At the r2SCAN level, the (110) surface of Cu2AuPSe4 (space group I-42m) (ending in AuPSe2 over Se) shows an electron work function of 5.61 eV.
At the r2SCAN+rVV10 level, the ordered InAs₀.₅P₀.₅(101) surface (space group No. 122) (half a plane of As termination above In, from the bulk band edges) shows an IP of 4.81 eV.
According to r2SCAN, the (P_C–Hᵢ) defect complex in carbon (space group No. 227) (remark: P_C–H_i(+2) is lower with its parts further apart) has a complex binding energy (P_C⁺¹ + Hᵢ⁺¹ -> (P_C–Hᵢ)⁺², isolated defects minus complex) of -1.18 eV.
At the HSE06 level, the (100) surface of kyanite (Al2SiO5) (space group P-1) (ending in O (out of AlO) over Al (out of AlO) and O, from the bulk band edges) shows an IP of 9.29 eV.
According to HSE06, the Zn(NO₃)₂·2H₂O(010) surface (space group No. 14) (O termination above O, N, H, half a plane of O, H and Zn, from the bulk band edges) has an EA of 3.09 eV.
According to r2SCAN, the U₂W₃Si₄(100) surface (space group No. 14) (Si termination above U) has an electron work function of 3.78 eV.
According to r2SCAN, the (301) surface of Ti5N2 (space group C2/c) (ending in Ti0.5N0.5 (out of Ti3N2) over half a plane of Ti, half a plane of Ti, Ti2.5N1.5 (out of Ti3N2) and Ti) has a mean tensile surface stress (τ_11 + τ_22)/2 of 1.1 N/m.
According to r2SCAN+rVV10, Ta3WSe8 (space group Cm) has a single-layer total magnetization of 0.97 μB per formula unit, a monolayer thickness excluding van der Waals radii of 3.40 angstrom, a lattice strain on going from bulk to free-standing monolayer of 0.0 %, a bulk interlayer spacing of 6.48 angstrom and a shortest interlayer contact distance d_min of 3.64 angstrom.